Within r2SCAN meta-GGA, Ti solute at the Σ9(221)[1-10] STGB in fcc Rh (most stable site, one solute atom per 0.87 nm²) is found to have a minimum Ti-Rh distance from the solute of 2.62 Å, a Bader charge of solute Ti of 1.56 e and a volume of the Voronoi polyhedron around the Ti solute of 13.6 Å^3.